Computed values

[r²SCAN+rVV10 shifted to the HSE06 gap] C3H12BiCl3N6S3 (#9): refractive index at 589 nm (nearly perpendicular to the bc plane) = 1.97, refractive index at 589 nm (along b) = 2.01, refractive index at 589 nm (at 3° from c) = 2.05
[r²SCAN shifted to the HSE06 gap + SOC] Rb2UOS3 (#71): refractive index at 589 nm (along a) = 2.53, refractive index at 589 nm (along b) = 2.21, refractive index at 589 nm (along c) = 2.94
[r²SCAN+rVV10 shifted to the HSE06 gap] CsSr2YBr8 (#10): refractive index at 589 nm (at 25° from c) = 1.75, refractive index at 589 nm (at 25° from a) = 1.78, refractive index at 589 nm (along b) = 1.78
[r²SCAN shifted to the HSE06 gap] Rb2ThUN4 (#10): refractive index at 589 nm (nearly perpendicular to the ab plane) = 2.26, refractive index at 589 nm (along b) = 2.73, refractive index at 589 nm (at 5° from a) = 2.78
[r²SCAN+rVV10 shifted to the HSE06 gap] C19H15BrO3 (#2): refractive index at 589 nm (at 48° from b) = 1.65, refractive index at 589 nm (at 42° from b) = 1.97, refractive index at 589 nm (at 33° from a) = 2.29
[r²SCAN+rVV10 shifted to the HSE06 gap] C17H20O2 (P-1): refractive index at 589 nm (at 26° from b) = 1.59, refractive index at 589 nm (at 30° from a) = 1.81, refractive index at 589 nm (at 53° from c) = 2.08
[r²SCAN shifted to the HSE06 gap] NaPdF3 (#11): refractive index at 589 nm (at 7° from c) = 1.70, refractive index at 589 nm (nearly perpendicular to the bc plane) = 1.77, refractive index at 589 nm (along b) = 1.89
[r²SCAN+U shifted to the HSE06 gap] Bi2MnScO6 (C2/c): refractive index at 589 nm (along b) = 2.29, refractive index at 589 nm (at 10° from a) = 2.37, refractive index at 589 nm (at 28° from c) = 2.42
[r²SCAN+rVV10 shifted to the HSE06 gap] LiAg2Br3 (#9): refractive index at 589 nm (at 9° from a) = 1.91, refractive index at 589 nm (nearly perpendicular to the ab plane) = 1.93, refractive index at 589 nm (along b) = 1.93
[r²SCAN+U shifted to the HSE06 gap] Li2SrMnCl6 (#146): refractive index at 589 nm (across c) = 1.74, refractive index at 589 nm (along c) = 1.73
[r²SCAN+rVV10 shifted to the HSE06 gap] bismuth telluroiodide (#156): refractive index at 589 nm (across c) = 4.61, refractive index at 589 nm (along c) = 3.91
[r²SCAN+rVV10 shifted to the HSE06 gap] AgPuI4 (#10): refractive index at 589 nm (at 26° from a) = 2.22, refractive index at 589 nm (at 24° from c) = 2.24, refractive index at 589 nm (along b) = 2.30